{"formula": "H/Cu(100) with 15.8 H atoms nm⁻² adsorbed on the originally clean surface", "case": "1.01 nm² slab cell", "xc": "r2SCAN+rVV10", "remark": "a rebuilt layer, which a real surface needn't reach; from a provisional projection", "average back-bond ICOHP to Cu before surface modification (bonds that stay intact, surface Cu that receives 3 added H) [eV]": -0.93, "post-modification mean ICOHP of surviving Cu-Cu back bonds at surface Cu bonded to 3 added H [eV]": -0.63}